DFT results

* CdI2-type magnesium iodide in P-3m1, +1.2% isotropic strain within the (0001) plane: DFT (LDA) electron effective mass m* 0.46 mₑ
* grattarolaite (Fe3PO7), -2.4% isotropic strain within the (0001) plane: DFT-PBE (remark: not the ground state; doubtful) electron effective mass m* 4.63 mₑ
* Ge3Sn3N8 in R-3m, +2% biaxial strain in the (11-20) plane: rSCAN electron effective mass m* 0.13 mₑ
* aluminum niobate (AlNbO4) in P21/c: DFT-PBEsol (remark: doubtful) electron effective mass m* 1.12 mₑ